Simulation summary

- antiperovskite Co₃SnC, vacancy: C: r²SCAN, with the LDA for the positron defect-free positron lifetime τ_bulk 105 ps